Calculated properties

GaN, interstitial molybdenum atom, charge +2, spin 1, about Cs symmetry, nucleus: Ga with 4 N at 1.91 to 1.99 Å, 3.87 Å from the atom with the most spin, mean of 2 alike / HSE06 (remark: the isotropic part lacks core polarization) / principal value of A(⁶⁹Ga) closest to zero: 5.38 MHz / intermediate-magnitude principal value of the ⁶⁹Ga hyperfine tensor: 5.74 MHz / ⁶⁹Ga principal hyperfine coupling constant (largest in magnitude): 7.26 MHz